Simulation summary

Calculations on the Al_Zr-Al_Zr complex in baddeleyite (ZrO2) (charge -1, spin 1/2, about C1 symmetry, nucleus: Zr with 7 O at 2.03 to 2.33 Å, 2.22 Å from the atom with the most spin) with DD-PBE0 on HSE06 geometries (remark: this charge is never the stable one; the isotropic part lacks core polarization) yield an anisotropic component (A∥ − A_iso)/2 of the ⁹¹Zr hyperfine tensor of -1.59 MHz.